First-principles data

Within rev-vdW-DF2, an ordered monolayer of the phosphonic acid C11H23O3P (R-PO(OH)2 → RPO3H* + ½ H2, R = undec-10-enyl) on Co(0001) (clean surface) (surface density 3.17 molecules per nm², 1 in each cell) (remark: not checked against measurements; uncertain by about 0.2 μB) is found to have a ΔM_spin of the FM slab upon adsorption of 0.1 μB per molecule.